Simulation summary

triclinic ordered Al1.25In0.75O3 (P1, triclinic) | PBEsol | In2O3–Al2O3 mixing energy (Pbcn endmembers as reference) 20.99 meV atom⁻¹